DFT results

| formula | symmetry | theory | result |
|---|---|---|---|
| C15H11ClO2 | P-1, #2 | r2SCAN+rVV10 | me* at 9° from b 4.4 m_0; effective mass mn* for electrons 11° away from the a axis 10 m_0; me* at 4° from the ab-plane normal 50 m_0 |
| C10H8ClN | Pca21, #29 | r2SCAN+rVV10 | 3p orbital population per Cl atom (occupied states) 5.1; mean energy of the filled chlorine 3p states measured from the valence band edge -3.01 eV |